- ordered InSb0.875As0.125 (Fmm2): PBEsol volume 33.8 Å³/atom
- WSeTe, sheet: HSE06 computed smallest direct gap 1.750 eV